With DFT-r2SCAN, we obtain for barium tetraborate (BaB4O7) (Pnma, orthorhombic) a net magnetic moment of 0.00 μB/atom.
Calculations on ordered ZnSnSb1.5As0.5 (C2, monoclinic) with r²SCAN+rVV10 yield a theoretical band gap of 0.14 eV.